* a single Mo adatom on W(110) with Pb in a quarter of its top layer: DFT (PBEsol) (remark: the same calculation in r2SCAN+rVV10 missed its lab check on metal adatoms; the adatom is metastable, as it's lower once it enters or rearranges the surface; the added element's arrangement is assumed) adsorption energy referenced to the isolated gas-phase atom (negative if bound) -5.364 eV
* low-cristobalite SiO2 (101) facet terminated by single silanols at 4.9/nm², N atom (in C3H9AlNO; bonded to 2 H and Al; accepting an H bond from O) of the adsorbed product of the step O-AlMe(OiPr)* + NH3 → O-Al(NH2)(OiPr)* + CH4 (earlier: AlMe2(OiPr) monomer binds at O-H and loses Me as CH4), adsorption density 0.61 nm⁻²: r²SCAN on r²SCAN+rVV10 geometries (remark: the product may have lower forms) Bader charge on N in the ground state -1.57 e, Bader charge on N in the core-hole state, including the charge of the hole -1.37 e, increase in the adsorbate's Bader electron population with the core hole (an overestimate of the charge transfer) 0.13
* CH3O adlayer on the Ru(10-15) surface, supercell area of 1.35 nm²: RPBE//rev-vdW-DF2 integral formation energy per adsorbate at 10.3 nm⁻² coverage, vs. CH4(g), H2O(g) and H2(g) 1.74 eV, integral formation energy per adsorbate at 11.1 nm⁻² coverage, vs. CH4(g), H2O(g) and H2(g) 1.93 eV
* attack of aqueous F⁻, accompanied by NH4⁺, on SiO2 (modeled by the SiF3-OSiH3 cluster) with rupture of the Si–O bond, with 3 extra water molecules treated explicitly, 1 mol L⁻¹ preassembled etchant, via an associative pathway: ωB97M-V/SMD//B3LYP-D4 (remark: this method missed its lab check) ΔG(TS4) vs. separated reactants (Si–O cleavage, 25 °C) -3.1 kJ mol⁻¹, relative Gibbs energy of the post-reaction complex (25 °C, separated reactants as zero) -21.1 kJ mol⁻¹